First-principles data

PbO, 2D sheet by LDA+U → E<sub>vac</sub> − E<sub>CBM</sub> 2.44 eV
BiSc<sub>2</sub>SbSe<sub>4</sub>Te<sub>2</sub>, 2D sheet, ε<sub>biax</sub> = +2% in plane by PBE (remark: doubtful) → E<sub>vac</sub> − E<sub>CBM</sub> 3.54 eV
Sn<sub>2</sub>SSe<sub>3</sub>, 2D sheet by HSE06 (remark: doubtful: the cells may differ in a second way, such as a distortion that only some of them made, so their differences needn't come from the stated change) → E<sub>vac</sub> − E<sub>CBM</sub> 5.19 eV
GeBiSbSe<sub>4</sub>, 2D sheet by PBEsol → E<sub>vac</sub> − E<sub>CBM</sub> 4.84 eV